Within transition-state theory on rev-vdW-DF2//r2SCAN+rVV10, the reaction PH3(g) → PH2* + H* (dissociative adsorption) at the two atoms of one dimer (bare Si and bare Si) on clean Si(001)-2×1, calculated in a cell of four dimers (1.18 nm² cell) (remark: r2SCAN+rVV10 missed its lab check on barriers) is found to have a lg(k/s⁻¹), adsorbed state → TS, at 1000 °C of 10.2.